cubic GaSb (space group F-43m, #216), Cd substituting for Ga at the Sb core of a 90° Shockley partial, Burgers vector 1/6⟨112⟩, line along ⟨110⟩, glide plane (111), core structure: glide set, with the double-period reconstruction, one defect per 17.3 Å of line | DFT-r2SCAN (remark: this method missed its lab check in Si; includes the potential of a charged line, which depends on the cell) | E_b to the dislocation (q = -1, E_b > 0 attractive) 0.60 eV
the reaction chd* → cyclo[CH2CHCHCHCHCH]* + H* on Mo(110) precovered with 2.7 CH2CHCH2 per nm², 1.12 nm² cell, chd: 1,3-cyclohexadiene | harmonic transition-state theory on RPBE//rev-vdW-DF2 (remark: the layer rearranges into a higher form than its reference, and a lower one may exist; may be too fast, as any rise to the separated fragments isn't counted; the reactant is unbound in this method, so this means little) | base-10 logarithm of the forward reaction rate constant in s⁻¹ at 200 °C 11.2 | base-10 logarithm of the forward reaction rate constant in s⁻¹ at 300 °C 11.5 | base-10 logarithm of the forward reaction rate constant in s⁻¹ at 400 °C 11.7
amorphous In-Ga-Zn oxide (In:Ga:Zn = 4:1:1), O atom (bonded to 3 In and 1 Ga; 2.98 Å from the defect) at interstitial H (charge -1; as a hydroxyl; nearest metals In at 2.5 Å, In at 2.5 Å, Zn at 2.5 Å, In at 2.8 Å and In at 3.0 Å) | DFT-r2SCAN (remark: not checked against measurements; a learned potential made the glass; metals trap two of the electrons, and in HSE06 such forms are almost never as stable as charge +1; includes a lasting rearrangement of the glass; without the cell's charged background, about 0.2 eV higher per unit of positive charge; with the core hole its sign may differ) | initial-state O 1s core-level shift (CLS) from the mean O binding energy in the defect-free film -0.24 eV | initial-state contribution to the O 1s binding energy shift, referenced to the same atom with no defect present 0.10 eV
CHCHCHCC* → CCHCHCC* + H* on Ir(100) | r2SCAN+rVV10//rev-vdW-DF2 (remark: the same calculation in rev-vdW-DF2 missed its lab check) | forward barrier E_a,fwd, referenced to the adsorbed reactant 1.29 eV
silicon and titanium co-doped HfO2, antipolar orthorhombic phase (Pbca), at 6.25% and 6.25% of cation sites, respectively, unstressed, disorder represented by a single Hf28Si2Ti2O64 quasirandom cell | r2SCAN+rVV10 | mean q_B(Si) 3.28 e | mean q_B(Hf) 2.73 e | mean q_B(Ti) 2.34 e | mean q_B(O) -1.37 e
reaction NiO(iPr-dad)* → Ni(iPr-dad)* + O* on Ni(111), iPr-dad: 1,4-diisopropyl-1,4-diazabutadiene | optB88-vdW//rev-vdW-DF2 (remark: the same calculation in rev-vdW-DF2 missed its lab check; the saddle has no imaginary mode on a rigid slab) | forward barrier E_a,fwd, referenced to the adsorbed reactant 0.45 eV
amorphous In-Ga-Zn oxide (In:Ga:Zn = 1:3:2), O atom (of a hydroxyl; neighbours Zn at 2.00 Å (which has 5 O), In at 2.26 Å (4 O); H at 0.965 Å; 0.97 Å from the defect) at interstitial H (charge -1; as a hydroxyl; nearest metals Ga at 2.4 Å, Zn at 2.4 Å, In at 2.7 Å, Ga at 3.0 Å and Ga at 3.0 Å) | DFT-r2SCAN (remark: such values missed their lab check; a learned potential made the glass; metals trap two of the electrons, and in HSE06 such forms are almost never as stable as charge +1) | nuclear quadrupole coupling constant C_Q of ¹⁷O -7.07 MHz | asymmetry η_Q of the quadrupole coupling tensor 0.32
the reaction AlCl2* + CuI* → AlCl2I* + Cu* on Al/Cu-terminated θ-CuAl2(101) | harmonic transition-state theory on RPBE//rev-vdW-DF2 (remark: the saddle is only one stage's, and another may be higher; DFT didn't follow the whole path) | log10 of the forward rate constant in site⁻¹ s⁻¹ at 200 °C and unit coverages 9.8 | log10 of the forward rate constant in site⁻¹ s⁻¹ at 300 °C and unit coverages 10.1 | log10 of the forward rate constant in site⁻¹ s⁻¹ at 400 °C and unit coverages 10.3 | log10(k_rev/s⁻¹) at 300 °C, per site at unit coverages 10.7
the reaction SiHCl3* → SiCl3* + H* on Si-terminated Mo3Si(110) precovered with 16.3 O per nm², 1.35 nm² cell | harmonic transition-state theory on RPBE//rev-vdW-DF2 (remark: the surface itself rearranges; counts from the reactant's rearranged layer; the top may be too high, as its layer is in a higher form than the reactant's; the search may have missed a lower arrangement of the layer; may include a further rebuilding of the surface; only an estimate, as no saddle converged; may be too fast, as any rise to the separated fragments isn't counted) | log10 of the unblocked reaction probability per gas-surface encounter at 300 °C (no blocking by the layer) -18.6
Si-I, complex formed by Ga at a substitutional site and Pt at a substitutional site, most favourable atomic arrangement for each defect charge | DFT-HSE06 (remark: the spin is unsure) | acceptor ionization energy (0/-) 0.75 eV | pressure coefficient of the energy separation from the VBM up to the (0/-1) level -6 meV/GPa | linear pressure coefficient of E_CBM − ε(0/-1) -12 meV/GPa
a-In-Ga-O (cation ratio In:Ga = 3:1), O atom (bonded to 3 In and 1 Ga; 2.96 Å from the defect) at an O vacancy holding one H (charge +1; as H on metal; the missing O was bonded to 4 In; nearest metals In at 2.0 Å, In at 2.2 Å, In at 2.4 Å, In at 2.6 Å and In at 3.3 Å) | DFT-r2SCAN (remark: such values missed their lab check; a learned potential made the glass) | nuclear quadrupole coupling constant C_Q of ¹⁷O -1.43 MHz | asymmetry η_Q of the quadrupole coupling tensor 0.05
rutile SnO2 (space group P42/mnm), Cr on Sn's site, net spin 2 μB at charge 0 and 3 μB at charge -1 | DFT-HSE06 | acceptor ionization energy (0/-) 1.65 eV | (0/-) charge transition level below the CBM 1.21 eV
O(2×1)/W(110) with threefold-hollow adsorption at θ_O = 0.5, C atom (in C6H14N; bonded to H, N and 2 C; C-N 1.50 Å, C-C 1.53 to 1.54 Å) of the adsorbed product of the step SiH3(NiPr2) → SiH3* + NiPr2*, surface coverage 0.88 nm⁻² | RPBE ΔSCF on r2SCAN+rVV10 geometries (remark: not checked against measurements; the product may have lower forms) | core-level C 1s binding-energy shift (relative to C bonded to H, N and 2 C in gaseous SiH3(NiPr2), after adding the adsorbate-free surface's work function) -1.25 eV
clean rutile TiO2(110), ordered monolayer of the thiol C11H24OS (R-SH → RS* + H*, R = 11-hydroxyundecyl, H* on a surface anion) | BEEF-vdW on rev-vdW-DF2 geometries (remark: this kind of calculation missed its lab check; sensitive to the slab's thickness; at one density or more, not every molecule is bonded to the surface; at one density or more, protons moved, so the layer isn't quite the equation's product) | packing density with the lowest energy per molecule among 2.61, 3.49 and 5.23 2.61 molecules/nm²
gas-phase ligand-exchange reaction WH3(O)Cl + SiH4 → WH4(O) + SiH3Cl | transition-state theory with Eckart tunneling on PBE0-D3(BJ)//ωB97X-D3(BJ) (remark: not checked against measurements) | base-10 logarithm of the limiting high-pressure rate constant k_∞ in cm³ molecule⁻¹ s⁻¹ at 100 °C -23.9 | base-10 logarithm of the limiting high-pressure rate constant k_∞ in cm³ molecule⁻¹ s⁻¹ at 200 °C -20.9 | base-10 logarithm of the limiting high-pressure rate constant k_∞ in cm³ molecule⁻¹ s⁻¹ at 300 °C -19.3 | base-10 logarithm of the limiting high-pressure rate constant k_∞ in cm³ molecule⁻¹ s⁻¹ at 400 °C -18.4
entrance-channel complex of the gas-phase Hf(OH)Cl3 + H2O → Hf(OH)2Cl2 + HCl protolysis, 2S+1 = 1 | ωB97M-V//ωB97X-D3(BJ) (remark: not checked against measurements) | ΔH(298 K) relative to separated reactants -66.6 kJ/mol
α-cristobalite SiO2(101) with 4.9 single silanols per nm², O atom (in CH3O3Zn; bonded to C, O and Zn) of the adsorbed product of the step O-ZnMe* + O3 → O-Zn(OOOMe)* (earlier: ZnMe2 binds at O-H and loses Me as CH4), coverage 0.61 per nm² | r2SCAN+rVV10 (remark: the product may have lower forms) | bond distance R(O–C) 1.43 Å | d_O-O 1.46 Å | bond distance R(O–Zn) 2.24 Å | vertical offset Δz from the highest non-H atom of the pre-adsorption surface 2.7 Å
a P vacancy near the interface of pseudomorphic In0.5Ga0.5As on InP(001), 5.2 Å into the InP from interface 1, at a site bonded to 4 In | DFT-r2SCAN (remark: one site in one model; the same calculation in HSE06 missed its lab check) | disproportionation energy U_eff for 2 D^q → D^(q+1) + D^(q−1), q = +2 -0.35 eV | disproportionation energy U_eff for 2 D^q → D^(q+1) + D^(q−1), q = +1 1.07 eV | disproportionation energy U_eff for 2 D^q → D^(q+1) + D^(q−1), q = 0 -0.15 eV | disproportionation energy U_eff for 2 D^q → D^(q+1) + D^(q−1), q = -1 0.81 eV
cubic MgZn3Se4 (space group P-43m, #215), P incorporated on the Mg sublattice, atomically ordered alloy | DD-RSH-CAM | E_ZPL (hole capture, initial charge 0) 2.11 eV | reorganization energy for hole capture by the q = 0 defect 1.04 eV | mean phonon energy ħω for hole capture at q = 0 19 meV | lower-bound Huang-Rhys factor for capture of a hole by the defect with charge 0 54.5 | classical NMP hole-capture barrier (initial charge state 0) 0.28 eV | vertical emission energy for radiative hole capture by the 0 state 1.08 eV
hexagonal WC (space group P-6m2, #187), freestanding 0.97-nm-diameter nanowire oriented along the [10-10] direction, periodic W18C18 cell of 36 atoms, current parallel to the wire, at 300 K | DFT-r2SCAN (remark: not checked against measurements; magnetic here, unlike the bulk, perhaps spuriously; functionals differ widely on its moments; another spin state competes; very sensitive to the Fermi level) | ballistic conductance at -0.1 eV relative to the Fermi level 1.98 G₀ | ballistic conductance at +0.1 eV relative to the Fermi level 2.87 G₀ | ballistic conductance at +0.2 eV relative to the Fermi level 1.99 G₀
rhombohedral Bi2Se3, interstitial K, atoms exchanged with reservoirs of the pure elements | DFT-HSE06 (remark: a lower state may be missing; not checked against measurements) | E_form (E_F at midgap) -0.95 eV | defect charge state q (E_F at midgap) 1 e | formation energy at the VBM for charge state +1 -1.37 eV
β-Ga2O3 (space group C2/m), Li on Ga's site next to a vacancy of O, charge -1, spin 1/2, on the O site with 3 Ga at a mean 1.91 Å and the Ga site with 6 O at a mean 2.00 Å, about C1 symmetry, nucleus: O with 3 Ga at 1.83 to 1.95 Å, 3.26 Å from the atom with the most spin | DFT-HSE06 (remark: this charge is never the stable one) | a_iso(¹⁷O) -12.3 MHz | axial component of the ¹⁷O hyperfine tensor, (A∥ − A_iso)/2 -2.27 MHz | quadrupolar coupling constant χ of oxygen-17 5.06 MHz | asymmetry of the EFG tensor 0.41 | site spin magnetisation (Voronoi-cell integration) 0.025 electrons | s-orbital spin population in the atom's PAW sphere 0.001 electrons
adsorbed Cu monomer at a type-B step (triangular microfacet) on Re(0001) | RPBE (remark: the same calculation in r2SCAN+rVV10 missed its lab check on barriers) | terrace hopping barrier, upper terrace 0.138 eV | activation energy for adatom hopping along the foot of the step 0.389 eV | step-descent barrier by hopping, from the upper step edge 0.249 eV | saddle-point energy for hopping down the step relative to the terrace-diffusion saddle point 0.171 eV
reaction AlH2(Me-amd)* → AlH(Me-amd)* + H* on Al/Sc-terminated Al3Sc(111), Me-amd: N,N'-dimethylacetamidinate | RPBE//rev-vdW-DF2 (remark: no saddle, as the path falls straight to the products; the top lies below the separated reactants or products) | E_max of the proposed path vs. gas-phase reactant -0.61 eV
hydroxylated alpha-phase Al2O3 (0001) with 15.3 × 10¹⁴ bridging OH groups per cm², surface O atom (bonded to H and 2 Al, and to Al of the adsorbate; donating 2 H bonds to O; 0.1 Å above the adsorbate-free surface's top heavy atom) beside intact adsorbed Al(OMe)3, surface coverage 0.73 nm⁻² | r2SCAN+rVV10 | bond distance R(O–H) 0.99 Å | distance from O to its nearest bonded Al neighbour 1.92 Å | length of the longest oxygen–aluminum bond 2.16 Å | r(O_surf–Al_ads) 1.83 Å | shortest H···O distance as hydrogen-bond donor 2.00 Å
a-Ga-Zn-O (cation ratio Ga:Zn = 1:1), O atom (bonded to 2 Ga and 1 Zn at 1.84 to 1.92 Å), pristine, quenched model 8 | r2SCAN with semicore states (remark: such values missed their lab check; a learned potential made the glass) | nuclear quadrupole coupling constant C_Q of ¹⁷O 5.76 MHz
tetragonal HfSiO4 (space group I41/amd, #141), N incorporated on the O sublattice, overall spin moment 1 μB when the defect charge is 0, 0 μB when it is -1 | DD-r2SCAN (remark: from an extrapolated curve; such barriers missed their lab check, and real ones can be far lower) | classical hole trapping barrier from configuration-coordinate potential energy curves, defect charge -1 before capture 0.94 eV
4H-SiC, complex formed by B incorporated on the Si sublattice and S incorporated on the C sublattice, 4H, charge state 0, spin 1/2, hh configuration on C and Si sites, near-Cs symmetry | r2SCAN on HSE06 geometries (remark: the cell is far too small for this state; sensitive to the k-mesh) | total boron spin population 0.00 electrons | total carbon spin population 0.25 electrons | total sulfur spin population 0.02 electrons | total silicon spin population 0.73 electrons
free-standing (001) slab of polar orthorhombic (Pca21) ZrO2 with 6 cation layers, polar c axis, 1 × 2 in-plane cell, 2 OH⁻/H⁺ pairs (OH⁻ added to the positive face, H⁺ to the negative face), Ta_Zr and N_O co-doping at 1 and 1 per 53 Å² cell, dopants at the negative face in its outermost cation layer | one-shot HSE06 on r2SCAN+rVV10 orbitals and geometries (remark: not checked against measurements) | ΔE_sol for host + monoclinic TaON → doped host + monoclinic ZrO2 -0.489 eV per Ta
perovskite SrTiO3 with 2 Nd for Sr and 2 Al for Ti in 8 formula units, one quasi-random cell, stress-free, space group Cm, pseudocubic axes a ≤ b ≤ c | r2SCAN+rVV10 (remark: not checked against measurements; functionals disagree on whether it's polar; the cell is polar, so this may be a frozen ferroelectric's response; omits the quantum motion that keeps real SrTiO3 non-polar; includes local shifts around the defects) | ionic dipole moment per unit volume from formal charges 2.8 μC/cm²
gaseous SiEt3Cl, name: chlorotriethylsilane | binary-encounter-Bethe (BEB) theory on G0W0 levels//ωB97X-D3(BJ) (remark: not checked against measurements) | electron-impact ionisation rate coefficient for Maxwellian electrons at kT = 2 eV 4.5e-16 m³/s | electron-impact ionisation rate coefficient for Maxwellian electrons at kT = 3 eV 4.3e-15 m³/s | electron-impact ionisation rate coefficient for Maxwellian electrons at kT = 5 eV 3.1e-14 m³/s | electron-impact ionisation rate coefficient for Maxwellian electrons at kT = 10 eV 1.7e-13 m³/s
hexagonal Ti2AlN (space group P63/mmc, #194), V_Ti–O complex, O coordinated by 3 Al and 1 Ti | DFT-r2SCAN (remark: not checked against measurements) | binding energy of interstitial oxygen to the vacancy excluding ZPE (positive for attraction) 0.20 eV | E_b of interstitial O to the vacancy (with ZPE, E_b > 0 for attraction) 0.19 eV